ordered Hf$_{0.5}$Zr$_{0.5}$Cl$_{2}$ (space group Pm); optB88-vdW (remark: doubtful: it includes the strain energy of another functional's geometry); mixing energy relative to ZrCl$_{2}$ and HfCl$_{2}$ in the Fmm2 structure: -0.293 meV atom⁻¹